First-principles data

Calculations on the rhombohedral SnIn<sub>2</sub>ZnO<sub>6</sub> (11-20) surface (R3) (O termination above O and O and, on the other side, O termination above O, O and ZnIn<sub>2</sub>Sn) with r2SCAN meta-GGA yield a γ<sub>avg</sub> of 1.44 J/m², a height of occupied surface states above the valence-band maximum (VBM) of 0.63 eV and a mean direction-averaged surface stress (tensile positive) of 1.9 N/m.